{"compound": "Br adsorbed on clean Al(111), coverage 4.8 nm⁻²", "system": "removal of one surface atom as AlBr2(g), 0.83 nm^2 surface supercell", "method": "rev-vdW-DF2//r2SCAN+rVV10", "remark": "not checked against measurements; a rebuilt layer, which a real surface needn't reach; an upper bound", "removal energy at the easiest site found, with any ligands taken from the surface [eV]": 2.40}
{"compound": "initially clean AlN(10-10) with 9.7 adsorbed HCl molecules per nm²", "system": "removal of one surface atom as NH3(g), 0.93 nm^2 surface supercell", "method": "rev-vdW-DF2//r2SCAN+rVV10", "remark": "not checked against measurements; a rebuilt layer, which a real surface needn't reach; an upper bound", "removal energy at the easiest site found, with any ligands taken from the surface [eV]": 2.43}
{"compound": "I adsorbed on clean Pt(111), coverage 11.2 nm⁻²", "system": "removal of one surface atom as PtI3(g), 0.80 nm^2 surface supercell", "method": "RPBE//r2SCAN+rVV10", "remark": "not checked against measurements; a rebuilt layer, which a real surface needn't reach; an upper bound", "removal energy at the easiest site found, with any ligands taken from the surface [eV]": 1.01}
{"compound": "initially bare W(110), after adsorbing 1.2 H per nm²", "system": "removal of one surface atom as W(g), 0.85 nm² cell", "method": "rev-vdW-DF2//r2SCAN+rVV10", "remark": "not checked against measurements; an upper bound", "removal energy at the easiest site found, with any ligands taken from the surface [eV]": 10.39}
{"compound": "initially bare Si0.5Ge0.5(100), with buckled dimers (p(2×2)), after adsorbing 8.2 Br per nm²", "system": "removal of one surface atom as SiBr3(g), 1.23 nm^2 surface supercell", "method": "HSE06//r2SCAN+rVV10", "remark": "not checked against measurements; a rebuilt layer, which a real surface needn't reach; an upper bound; one random arrangement of the alloy", "removal energy at the easiest site found, with any ligands taken from the surface [eV]": 1.50}
{"compound": "(2×1) Si(100) with H on every dimer atom, one each, after 3.4 nm⁻² of the H is displaced by Cl", "system": "removal of one surface atom as SiCl(g), 1.18 nm^2 surface supercell", "method": "HSE06//r2SCAN+rVV10", "remark": "not checked against measurements; an upper bound", "removal energy at the easiest site found, with any ligands taken from the surface [eV]": 6.12}
{"compound": "initially bare InP(110), after adsorbing 0.7 HCl per nm²", "system": "removal of one surface atom as InCl(g), 1.47 nm² cell", "method": "r2SCAN+rVV10", "remark": "not checked against measurements; an upper bound", "removal energy at the easiest site found, with any ligands taken from the surface [eV]": 2.95}
{"compound": "initially bare Cu(100), after adsorbing 23.7 H per nm²", "system": "removal of one surface atom as Cu(g), 1.01 nm² cell", "method": "RPBE//r2SCAN+rVV10", "remark": "not checked against measurements; a rebuilt layer, which a real surface needn't reach; an upper bound", "removal energy at the easiest site found, with any ligands taken from the surface [eV]": 3.12}
{"compound": "α-quartz SiO2(0001) slab with 3.5 HBr adsorbed per nm² of its initially bare, Si–O–Si-bridged face", "system": "removal of one surface atom as H2O(g), 1.44 nm^2 surface supercell", "method": "HSE06//r2SCAN+rVV10", "remark": "not checked against measurements; a rebuilt layer, which a real surface needn't reach; an upper bound", "removal energy at the easiest site found, with any ligands taken from the surface [eV]": 1.25}
{"compound": "clean RuAl(110) surface after uptake of 4.0 I atoms/nm²", "system": "removal of one surface atom as AlI3(g), 1.00 nm^2 surface supercell", "method": "r2SCAN+rVV10", "remark": "not checked against measurements; an upper bound; r2SCAN+rVV10's magnetism here may be an artefact", "removal energy at the easiest site found, with any ligands taken from the surface [eV]": 7.31}
{"compound": "initially unpassivated, dimerized germanium (100) in the buckled p(2×2) structure, after taking up 4.7 HCl per nm² by adsorption", "system": "removal of one surface atom as GeCl2(g), 1.28 nm^2 surface supercell", "method": "RPBE//r2SCAN+rVV10", "remark": "not checked against measurements; a rebuilt layer, which a real surface needn't reach; an upper bound", "removal energy at the easiest site found, with any ligands taken from the surface [eV]": 0.59}
{"compound": "1L MoS2, oxygen-for-sulfur substitution, 5.7 atoms/nm²", "system": "removal of one surface atom as SO2(g), 1.40 nm^2 surface supercell", "method": "RPBE//r2SCAN+rVV10", "remark": "not checked against measurements; an upper bound", "removal energy at the easiest site found, with any ligands taken from the surface [eV]": 7.07}
{"compound": "F adsorbed on clean diamond C(100)-2×1 with unbuckled dimers, 19.8 atoms/nm²", "system": "removal of one surface atom as CF3(g), 1.01 nm^2 surface supercell", "method": "HSE06//r2SCAN+rVV10", "remark": "not checked against measurements; a rebuilt layer, which a real surface needn't reach; an upper bound; r2SCAN+rVV10's magnetism here may be an artefact; this coverage is unstable against its neighbours, or a lower structure was missed", "removal energy at the easiest site found, with any ligands taken from the surface [eV]": 0.45}
{"compound": "initially bare wurtzite ZnO(10-10), after adsorbing 8.9 HCl per nm²", "system": "removal of one surface atom as ZnCl2(g), 1.34 nm² cell", "method": "RPBE//r2SCAN+rVV10", "remark": "not checked against measurements; a rebuilt layer, which a real surface needn't reach; an upper bound", "removal energy at the easiest site found, with any ligands taken from the surface [eV]": 0.77}
{"compound": "TiN(100), bare before modification, with each of 2.8 N per nm² replaced by 2 O", "system": "removal of one surface atom as TiO2(g), 0.71 nm^2 surface supercell", "method": "RPBE//r2SCAN+rVV10", "remark": "not checked against measurements; a rebuilt layer, which a real surface needn't reach; an upper bound", "removal energy at the easiest site found, with any ligands taken from the surface [eV]": 4.70}
{"compound": "initially bare amorphous InGaZnO4 surface after substitution of 2 F for each of 3.4 O atoms per nm²", "system": "removal of one surface atom as GaF3(g), 1.16 nm^2 surface supercell", "method": "HSE06//r2SCAN+rVV10", "remark": "not checked against measurements; a rebuilt layer, which a real surface needn't reach; an upper bound; one patch of a glass that a learned potential made", "removal energy at the easiest site found, with any ligands taken from the surface [eV]": 4.29}